Q: What does PBEsol + Landauer transport give for Co substituting for Ru at the Σ3 (112)[1-10] symmetric tilt grain boundary in CsCl-type RuAl (solute concentration per unit boundary area: 1.15 nm⁻²) (remark: the same calculation in r2SCAN missed its lab check on pure metals' clean boundaries; the functionals differ widely on the added resistance; what a magnetic solute adds depends strongly on the functional; the functionals differ on the solute's moment; may not be converged)?
A: The specific resistance of one spin channel alone (spin up) is 1.42 fΩ m² and the specific resistance of one spin channel alone (spin down) is 1.31 fΩ m².

Q: What does HSE give for a B atom occupying an In lattice site in zinc-blende InP?
A: The only stable charge is 0.00 e.